DFT results

Crystal	Symmetry	Functional	Result
Cs3TlV2O8	P-3m1	r2SCAN	average Bader volume of Cs 33.4 Å³; average Bader volume of Tl 15.3 Å³; average Bader volume of V 7.4 Å³; average Bader volume of O 16.7 Å³
Rh₃Li	Imm2	r2SCAN	volume 13.2 Å³/atom
Zr2NbB6	P6/mmm	r2SCAN	modulus of the niobium nuclear quadrupole coupling e²Qq/h 14.8 MHz; highest NQR transition frequency for Nb 2.46 MHz
GaSr	Pnma	r2SCAN	DOS at the Fermi level 0.74 per eV per atom
BeLuLa₃S₇	P6₃	r2SCAN	ΔE(VB1–VB2) 0.00 eV
VIrAl2	Fm-3m	r2SCAN	E_form -0.76 eV atom⁻¹
NbPa₂Na₃N₆	C2/m	r2SCAN	occupation n_2p per N atom 4.0; occupied N 2p band centre relative to the VBM -1.98 eV
AuSr₂Ba	R3̄m	r2SCAN	DOS at EF with SOC 0.46 per eV per atom